DFT results

With DFT (r2SCAN), we obtain for MgY₃C [Pm3̄m, cubic] a wavelength of the dip in reflectivity of 440 nm and a reflectivity at the dip wavelength of 48 %.
Calculations on TaTi₂Sc [P4/mmm, tetragonal] with DFT (r2SCAN) yield a wavelength of the dip in reflectivity of 410 nm and a reflectivity at the dip wavelength of 46 %.
With DFT (r2SCAN), we obtain for Sc₆AsTe₃S₂ [C2/m, monoclinic] a wavelength of the dip in reflectivity of 460 nm and a reflectivity at the dip wavelength of 26 %.
With DFT (r2SCAN), we obtain for ZrNbIn2 [P4/mmm] a wavelength of the dip in reflectivity of 520 nm and a reflectivity at the dip wavelength of 42 %.